Ti2NbMg (P4/mmm); PBEsol; formation energy: 0.08 eV per atom
PtFe2 (Fm-3m, #225); RPA@PBEsol (remark: doubtful: it includes the strain energy of another functional's geometry); formation energy: 0.23 eV per atom
Ti4P5 (I4/m, #87); AM05 (remark: doubtful: it includes the strain energy of another functional's geometry); formation energy: -0.93 eV per atom
SrSn5 (P6/mmm, #191); RPA@r2SCAN (remark: doubtful: it includes the strain energy of another functional's geometry); formation energy: -0.24 eV per atom
LiMgAlO3 (Imm2); RPA@r2SCAN; formation energy: -3.01 eV per atom
CsSrF3 (R-3c, #167); r2SCAN; formation energy: -3.68 eV per atom
Rh3Sn (P63/mmc, #194); PBEsol; formation energy: -0.27 eV per atom
CdHgTe2 (Pmm2); LDA (remark: doubtful: it includes the strain energy of another functional's geometry); formation energy: -0.23 eV per atom